{"compound": "fully strained In0.5Al0.5As epilayer on In0.5Ga0.5As(001)", "system": "mean line of the regular As atoms inside the In0.5Al0.5As in a stack", "method": "PBEsol on HSE06 geometries", "remark": "one small model of the interface; the alloy is an ordered stand-in", "standard deviation over atoms of the initial-state As 3d shift [eV]": 0.00}